DFT results

| Crystal | Symmetry | Theory | Result |
|---|---|---|---|
| Zr3SnP | Cmcm | r2SCAN | atomic volume 21.5 Å³/atom |
| BaScS2F | P4/mmm | r2SCAN | effective mass of electrons in the (001) plane 0.29 m_0; electron effective mass along c 3.0 m_0 |
| PtRh₂Ni | P4/mmm, tetragonal | r2SCAN | atomic volume 13.5 Å³/atom |
| CoV₆Si | Pm-3, cubic | r2SCAN | unscreened Drude ħω_p 2.56 eV; lowest of the three principal unscreened plasma energies 2.44 eV; ħω of the lowest plasmon 19.65 eV; −ε_1/ε_2 at 633 nm 0.30; solar absorptance of an opaque sample 33 %; visible light transmittance of a 10 nm film 14 % |
| ZnRhZr₂ | Amm2, orthorhombic | r2SCAN | DOS at the Fermi level 0.70 per eV per atom |
| PdEu₂RaO₅ | P4/mbm, tetragonal | r2SCAN | E_form -2.53 eV/atom |
| GaCaSrGeN | P2₁/m, monoclinic | r2SCAN | band gap pressure coefficient -11.3 meV/GPa; computed band gap volume deformation potential 0.62 eV; computed a_V (lowest direct gap) 0.65 eV; B 54.6 GPa |
| La6Ni2Ge | Immm | r2SCAN | E_form -0.33 eV/atom |